Task: estimate the r2SCAN + spin-orbit coupling + Boltzmann transport with a constant mean free path result for orthorhombic TiAs₂ (titanium diarsenide) (space group No. 58) (r²SCAN meta-GGA geometry, axes labelled b, a, c from longest to shortest) (remark: the same calculation in r2SCAN missed its lab check; so anisotropic that a polycrystal's value can lie far from the mean).
Answer: ordinary R_H at 295 K (H ∥ a, low-field limit, negative if electron-like) -5.75 ×10⁻¹⁰ m³/C, ordinary low-field Hall coefficient R_H for B ∥ b at 295 K (negative for electrons) -2.56 ×10⁻¹⁰ m³/C, initial slope dρ_H/dB of the ordinary Hall resistivity at 295 K for B ∥ c (negative if electron-like) -43.5 ×10⁻¹⁰ m³/C and ordinary R_H at 295 K (low-field limit, directional average, negative if electron-like) -17.3 ×10⁻¹⁰ m³/C

Task: estimate the PBEsol + Boltzmann transport with a constant mean free path result for orthorhombic ZrNiSi (space group No. 62) (r2SCAN-relaxed structure, b < a < c) (remark: the same calculation in r2SCAN missed its lab check).
Answer: ordinary R_H at 295 K (H ∥ a, low-field limit, negative if electron-like) -92.8 ×10⁻¹⁰ m³/C, ordinary low-field Hall coefficient R_H for B ∥ b at 295 K (negative for electrons) -7.56 ×10⁻¹⁰ m³/C, initial slope dρ_H/dB of the ordinary Hall resistivity at 295 K for B ∥ c (negative if electron-like) 36.1 ×10⁻¹⁰ m³/C and ordinary R_H at 295 K (low-field limit, directional average, negative if electron-like) -21.4 ×10⁻¹⁰ m³/C

Q: What does LAK + Boltzmann transport with a constant mean free path give for LaNi9Si2 (space group I41/amd) (r2SCAN structure) (remark: the same calculation in r2SCAN missed its lab check; so anisotropic that a polycrystal's value can lie far from the mean)?
A: The ordinary R_H at 295 K (H ∥ a, low-field limit, negative if electron-like) is 1.55 ×10⁻¹⁰ m³/C, the initial slope dρ_H/dB of the ordinary Hall resistivity at 295 K for B ∥ c (negative if electron-like) is -4.48 ×10⁻¹⁰ m³/C and the ordinary R_H at 295 K (low-field limit, directional average, negative if electron-like) is -0.460 ×10⁻¹⁰ m³/C.

Task: estimate the r2SCAN + Boltzmann transport with a constant relaxation time result for ZrRhGa (space group P-62m) (r2SCAN structure) (remark: this method missed its lab check on Hall coefficients for a constant mean free path; so anisotropic that a polycrystal's value can lie far from the mean).
Answer: ordinary R_H at 295 K (H ∥ a, low-field limit, negative if electron-like) -1.80 ×10⁻¹⁰ m³/C, initial slope dρ_H/dB of the ordinary Hall resistivity at 295 K for B ∥ c (negative if electron-like) 4.24 ×10⁻¹⁰ m³/C and ordinary R_H at 295 K (low-field limit, directional average, negative if electron-like) 0.212 ×10⁻¹⁰ m³/C